Computed values

Q: What does r2SCAN meta-GGA give for the 193Ir Mössbauer spectrum of Hf2IrCu in P4/mmm?
A: The δ_IS (Ir, rel. to Ir metal) is 1.78 mm/s.

Q: What does r2SCAN meta-GGA give for the 193Ir Mössbauer resonance in Nb2IrB2 in P4/mbm?
A: The δ_IS (Ir, rel. to Ir metal) is 0.90 mm/s.